LaAg3Ga (I4mm) by PBEsol => electron-phonon resistivity at 300 K 32.2 micro-ohm cm
Mo2GaC MAX phase (P63/mmc) by PBEsol => electron-phonon resistivity at 300 K 26.3 micro-ohm cm
TaMo$_{5}$ (P$\bar{3}$m1) by PBEsol => electron-phonon resistivity at 300 K 4.8 micro-ohm cm
Y$_{2}$WMo (P4mm) by r2SCAN => electron-phonon resistivity at 300 K 33.7 micro-ohm cm
rock-salt TaC, +4.5% uniaxial deformation along [110] by PBEsol => electron-phonon resistivity at 300 K 17.7 micro-ohm cm [measured: unstrained TaC (fcc, Fm-3m): resistivity 30 μΩ cm (pyrolytic deposit)]
HfTi$_{2}$IrAu$_{2}$Al$_{3}$ (Amm2) by PBEsol => electron-phonon resistivity at 300 K 78.8 micro-ohm cm
V5Pd (Cmmm) by r2SCAN => electron-phonon resistivity at 300 K 26.9 micro-ohm cm
V$_{2}$GaC (R$\bar{3}$m) by r2SCAN => electron-phonon resistivity at 300 K 24.8 micro-ohm cm
CaZr$_{2}$Pt$_{2}$ (I4/mmm) by r2SCAN => electron-phonon resistivity at 300 K 20.0 micro-ohm cm
Nb$_{2}$In (I4/mmm) by PBEsol => electron-phonon resistivity at 300 K 33.4 micro-ohm cm
RuAl$_{5}$ (I4/mcm), same cell size and shape as CoAl$_{5}$ by r2SCAN => electron-phonon resistivity at 300 K 36.9 micro-ohm cm
AuInSn (P6$_{3}$mc) by r2SCAN => electron-phonon resistivity at 300 K 23.5 micro-ohm cm